| Formula | System | Theory | Remark | Result |
|---|---|---|---|---|
| methylated amorphous SiO₂ with 2.8 × 10¹⁴ Si-CH₃/cm² and 1.4 × 10¹⁴ OH/cm² (SiOCH model) | reaction [C2H3O2]* + Ru(PhEt)(Et-chd) → [C2H3O2]Ru(PhEt)* + Et-chd (Ru(PhEt)(Et-chd) = (1-ethyl-1,4-cyclohexadiene)(ethylbenzene)ruthenium) at a full inhibitor layer of acetic acid (bound by AcOH + OH* → C2H3O2* + H2O; 0.7 per nm²), 1.45 nm² cell | ωB97M-V//r2SCAN+rVV10 | not checked against measurements; one patch of a glass that a learned potential made; the slab may have a lower form | reaction energy (from the separated reactants to the separated products) 2.56 eV |
| bilayer of α-In2Se3-type In2S3 (fourfold side down) in AbBcA CaAbC stacking | sites lettered from the bottom, anions in capitals | r2SCAN+rVV10 | rough, as the gap is nearly or fully closed; a layer's own planes slip at some shifts, so it may keep its form only by symmetry | interlayer spacing between the facing atomic planes 3.030 Å; interlayer shear mode of rigid layers 14.8 cm-1; interlayer breathing mode of rigid layers 26.6 cm-1 |